Simulation summary

DFT (r2SCAN) predicts that BaAlSiH (P3m1) (at 600 K) has a lattice thermal conductivity (a) of 5.9 W/(m K), a lattice thermal conductivity (b) of 5.9 W/(m K) and a lattice thermal conductivity (c) of 4.0 W/(m K).